DFT results

At the r2SCAN+rVV10//rev-vdW-DF2 level, Al(C2H5)Cl2 adsorbed on Al/Sc-terminated Al3Sc(111) (remark: the same calculation in rev-vdW-DF2 missed its lab check) shows an energy of adsorption (negative = exothermic) of -1.86 eV and a formation energy taking Al(s), CH4(g), HCl(g) and H2(g) as the reference states of -2.53 eV.
At the HSE06-D3(BJ)//r2SCAN+rVV10 level, the reaction GeH4(g) → GeH3* + H* (dissociative adsorption) at the two atoms of one dimer (bare Si and bare Si) on clean Si0.5Ge0.5(001)-(2×1) surface (2.46 nm² cell) (remark: not checked against measurements; one random arrangement of the alloy) shows an adsorption energy prior to reaction, negative for binding of -0.46 eV and a reaction energy from separated reactants to product of -2.38 eV.
At the r2SCAN level, an In atom (bonded to 4 O; 3.86 Å from the defect) at an O vacancy (charge 0; the missing O was bonded to 1 In, 1 Ga and 1 Zn; nearest metals Ga at 1.5 Å, Zn at 1.7 Å, In at 2.4 Å, Zn at 3.2 Å and In at 3.7 Å) in amorphous indium gallium zinc oxide with an atomic ratio of In:Ga:Zn = 5:1:6 (remark: not checked against measurements; a learned potential made the glass; with the core hole its sign may differ) shows an In 1s XPS binding energy shift (initial-state approximation) referenced to the mean of all In sites in the defect-free film of -0.12 eV and a defect-induced initial-state shift in the In 1s binding energy of the same atom of -0.15 eV.
At the ωB97M-V//ωB97X-D3(BJ) level, gaseous MoCp(NO)⁺ (cation of: (cyclopentadienyl)(nitrosyl)molybdenum) (remark: spin-contaminated) shows a spin degeneracy of the electronic ground state of 2.
At the r2SCAN+rVV10 level, one Xe atom in reduced-density amorphous SiO2 (at one cell's bottleneck, in a ring of 9 Si and 9 O atoms, centred 2.56 Å from the nearest atom of the undisturbed glass, closest contact Xe to O 2.98 Å) (remark: not checked against measurements; the glass is a bond-switching model) shows an activation energy of permeability (peak of the lowest-barrier path across the glass, gas-phase reference) of 0.43 eV, an activation energy for diffusion, from the most stable site to the top of the easiest path through the glass of 0.78 eV and a zero-point energy correction to the permeation barrier of 0.01 eV.
According to r2SCAN, Zn on Si's site next to interstitial Cu in diamond cubic Si (Fd-3m) (charge -1) (remark: such values missed their lab check; one k-point can split like atoms by about 0.3 eV; the frozen core may make Si's shifts 10 to 20% too large) has an initial-state Si 2p core-level shift (CLS) in binding energy vs. pristine bulk, mean over 3 atoms 2.2 Å from the defect centre of -0.67 eV, an initial-state Si 2p core-level shift (CLS) in binding energy vs. pristine bulk, mean over 3 atoms 3.2 Å from the defect centre of -0.18 eV, an initial-state chemical shift of the silicon 2p binding energy for one atom 3.4 Å from the centre of the defect, referenced to the perfect lattice of -0.86 eV, an initial-state Si 2p core-level shift (CLS) in binding energy vs. pristine bulk, mean over 3 atoms 3.7 Å from the defect centre of -0.10 eV, an initial-state chemical shift of the silicon 2p binding energy for one atom 3.9 Å from the centre of the defect, referenced to the perfect lattice of -0.33 eV and an initial-state Si 2p core-level shift (CLS) in binding energy vs. pristine bulk, mean over 3 atoms 4.7 Å from the defect centre of -0.39 eV.
According to r2SCAN + T-matrix and Boltzmann transport, a tin-on-gallium substitution in GaN (charge +1, no free-carrier scattering, 1e20 defects/cm³, averaged over directions) (remark: this method missed its lab check on dopants that give free carriers) has a lattice thermal conductivity κL at 300 K in the mass-only approximation for defect scattering of 167 W/mK.
At the r2SCAN level, an O atom (bonded to 1 In and 2 Zn; to 2 In and 2 Zn without the defect; 2.57 Å from the defect) at an O vacancy (charge +2; the missing O was bonded to 2 In and 1 Ga; nearest metals In at 2.5 Å, In at 2.6 Å, Ga at 2.6 Å, Ga at 3.2 Å and Zn at 3.2 Å) in amorphous InGaZnO4 (cooled at 3 K/ps) (remark: such values missed their lab check; a learned potential made the glass) shows a ¹⁷O QCC (C_Q) of 4.10 MHz and an EFG asymmetry parameter η of 0.52.
According to r2SCAN-D4//ωB97X-D3(BJ), the electron-attachment-induced fragmentation of vapor-phase SiH2Cl into SiH2⁻ and neutral Cl (remark: not checked against measurements) has an Eth (thermochemical, 0 K) of 2.67 eV.
At the r2SCAN level, the oxygen interstitial in alpha-Si3N4 shows a shortest O–N bond length, q = +1 of 1.40 Å and a shortest O–Si bond length, q = -2 of 1.73 Å.
At the r2SCAN+rVV10 level, the reaction Cl(g) → Cl(surface) on Cl-covered TiN(100) at a coverage of 11.2 Cl atoms/nm², starting from the clean surface (0.71 nm² cell) (remark: not checked against measurements; a rebuilt layer, which a real surface needn't reach) shows a cumulative average reaction energy up to this coverage, starting from zero of -3.37 eV.
According to r2SCAN (VASP), nitrogen replacing phosphorus at the intrinsic stacking fault on the (111) plane in AlP (No. 216) (charge 0) has a Q_Bader(N), site nearest the fault plane of -2.4 e, a closest nitrogen–aluminum contact at the position nearest the plane of the fault of 2.011 Å, a distance of the N atom from its nominal position when occupying the site nearest the fault plane of 0.00 Å, a Bader charge of N far from the fault of -2.4 e, a distance from N to its nearest Al neighbor in the bulk-like region far from the fault of 2.008 Å and an off-center displacement of N far from the fault of 0.00 Å.
At the B2GP-PLYP-D3(BJ)//ωB97X-D3(BJ) level, gaseous Cr(acac)3 (name: tris(acetylacetonato)chromium) (remark: not checked against measurements; a ground state's spin is unsure) shows an adiabatic IE of 7.58 eV, an adiabatic electron affinity EA_ad of 0.39 eV and a negative-ion vertical detachment energy of 2.11 eV.
According to PBEsol + transition-state theory with r2SCAN vibrations, Al2Ca (No. 227) (0.2 at.% excess Ca) (remark: the same calculation in r2SCAN missed its lab check on diffusion in compounds; a lower path may exist) has an Arrhenius activation energy of the Ca net-transport diffusion coefficient (not the tracer one) at 300 °C of 1.51 eV, a log₁₀ of the Ca diffusivity for net mass transport (not the tracer diffusivity) in cm²/s at 100 °C of -25.3, a log₁₀ of the Ca diffusivity for net mass transport (not the tracer diffusivity) in cm²/s at 300 °C of -18.2 and a log₁₀ of the Ca diffusivity for net mass transport (not the tracer diffusivity) in cm²/s at 400 °C of -16.3.
At the r2SCAN+rVV10 level, an isolated slab with 2 metal-atom layers built from bulk P21/c ZrO2 in the (010) orientation (bare) (remark: the same calculation in HSE06 missed its lab check; it may have no barrier to the lower form; only metastable; the k-mesh can miss a band edge) shows an ionisation energy I from bulk Ev at the face with higher E_vac of 7.58 eV and a bulk-referenced ionization potential on the side with the lower vacuum level of 7.54 eV.
At the PBE0-D3(BJ) on r2SCAN+rVV10 geometries level, one NH3 molecule in Si22C22O33H66 model of organosilicate glass (SiCOH) with a methyl-to-silicon ratio of 1 (remark: not checked against measurements; the glass is a bond-switching model; in some cells what the saddle joins is unconfirmed, or the barrier is only a lower bound for its path, or a lower path may be missing, or one of the path's saddles is unconfirmed, so the barrier may be too low, or the top is approximate, as no saddle converged, or the gas only turns or shifts at the saddle) shows a median permeation activation energy EP (5 cells, maximum along the most favorable pathway through the glass, measured from the free gas) of 0.00 eV and a median diffusion barrier over 5 cells (highest point on the lowest-barrier path through the glass, relative to the lowest-energy site) of 0.38 eV.